Simulation summary

## GaPdBa in Pnma, no. 62, (101)-oriented surface
r2SCAN results
r2SCAN-calculated adsorption energy E<sub>ads</sub> for CH<sub>3</sub>: 0.31 eV

## delafossite AlAgO<sub>2</sub> in R-3m, no. 166
r2SCAN results
magnetic moment per atom: 0.00 Bohr magnetons per atom

## CaPt3O6 in Cmmm
HSE06 results
calculated smallest valence-to-conduction band separation at the same k-point: 1.11 eV

## ZnMg<sub>2</sub>SeS<sub>2</sub> in Cmc2<sub>1</sub>, no. 36, (010)-oriented surface
r²SCAN+rVV10 results
surface energy σ: 0.64 J/m²

## Ag2CdSiTe2Se2 in C2, interstitial H
the study of a defect (r²SCAN+rVV10, against HSE06's band edges) results
defect formation energy for a midgap Fermi level, minimized over the allowed atomic chemical potentials: 1.62 eV

## ZnTi<sub>5</sub>Sb<sub>2</sub> in I4/mcm, no. 140
r2SCAN results
magnetic moment per atom: 0.00 Bohr magnetons per atom

## Zn<sub>2</sub>AgCu in P4/mmm, no. 123, neutral Cu vacancy
r²SCAN with the RPA's correction results
formation energy of a neutral Cu vacancy including the random phase approximation correction: 0.42 eV

## NpHg<sub>2</sub>O<sub>4</sub> in P-1, no. 2
r²SCAN+rVV10 results
exfoliation energy: 37.8 meV/Å^2

## La4Mg in I4/mmm, (103) surface
r²SCAN+rVV10 results
remark: perhaps lowered by a distortion
surface energy σ: 0.93 J/m²

## Zr<sub>2</sub>HfMg<sub>2</sub> in I4/mmm, no. 139
r2SCAN results
density: 6.01 g/cm^3
energy relative to competing phases: -4 meV per atom
E<sub>coh</sub>: 4.27 eV atom⁻¹
electronic density of states at the Fermi level N(E<sub>F</sub>): 0.69 per eV per atom

## arsenopyrite FeAsS, Co-for-Fe substitution
derived from HSE06, and from the study of a defect (r²SCAN, against HSE06's band edges) results
formation energy of the donor in its ionized state for E<sub>F</sub> at the bottom of the conduction band: 1.04 eV

## Ru<sub>2</sub>LaSi<sub>2</sub>N in I4/mmm, no. 139
r2SCAN results
magnetic moment per atom: 0.00 Bohr magnetons per atom